Computed values

1. (100) silicon with a 2×1 dimer reconstruction and every dimer atom singly F-terminated, etch step (*Si)CF3 + HF(g) → *SiF + CHF3(g) (HF breaking the last C-Si back bond; once the site has reacted with 2 F2; C in place of the reacting Si atom), simulation cell of 1.18 nm²: RPBE//r2SCAN+rVV10 (remark: r2SCAN+rVV10 missed its lab check on barriers) intrinsic activation barrier (referenced to the adsorbed reactants) 1.83 eV, TS energy relative to isolated reactants 1.96 eV, overall energy barrier (largest increase from any state to a subsequent one, including desorption) 1.96 eV
2. amorphous SiO2 with 4.1 OH per nm², carrying the product of O-H* + MoO2Br2 → O-MoO2Br* + HBr, reaction MoO2Br* + H2 → MoHOBr(OH)*, A = 1.45 nm² per cell: r2SCAN+rVV10 (remark: not checked against measurements; a lower path may exist; one patch of a glass that a learned potential made; the slab has a lower form) ΔE‡ (from the adsorbed state) 1.43 eV, E_TS relative to the separated reactants 1.30 eV
3. otherwise H-saturated Si(001)(2×1), reaction SiH2CH3* + H* → SiH2* + CH4(g) (elimination from an adsorbed fragment; the group's CH3 leaves with the other site's H) at the two atoms of one dimer (Ge-SiH2CH3 and Ge-H), A = 2.36 nm² per surface cell: ωB97M-V//r2SCAN+rVV10 with a CCSD(T) cluster correction (remark: not checked against measurements) forward activation energy 2.78 eV
4. a-Si3N4 with 4.3 NH2/nm² and 4.3 NH/nm², reaction N-H* + AlEt3 → N-AlEt2* + C2H6 (AlEt3 = triethylaluminium), A = 1.16 nm² per cell: HSE06-D3(BJ)//r2SCAN+rVV10 (remark: r2SCAN+rVV10 missed its lab check on barriers; its edge-sharing tetrahedra may be unusually reactive; one patch of a glass that a learned potential made; the slab has a lower form) ΔE‡ (from the adsorbed state) 1.05 eV, E_TS relative to the separated reactants -0.91 eV